Computed values

1. hydroxylated monoclinic ZrO2(-111), with 4.5 bridging OH per nm², surface Zr atom (bonded to 6 O, and to O of the adsorbate; 1.8 Å below the adsorbate-free surface's top heavy atom) beside reacted MeSO3H (split into CH3O3S (on Zr) and H (on O)), coverage 0.75 per nm²: r2SCAN ΔSCF on r2SCAN+rVV10 geometries (remark: its lab check passed, but had no case like this; other products may be lower; less sure for a transition metal in a compound) zirconium 3d5/2 core-electron binding energy shift (ΔCEBE) from the same level in the substrate 0.16 eV, Zr 3d5/2 core-level shift excluding final-state screening, relative to the same line of the substrate 0.10 eV, final-state relaxation term in BE(Zr 3d5/2) − BE(substrate Zr 3d5/2) 0.06 eV